{"formula": "NbCo4Al", "sg": "F-43m, no. 216", "xc": "hybrid DFT (HSE06)", "remark": "without LO-TO splitting", "top optical phonon [cm-1]": 398}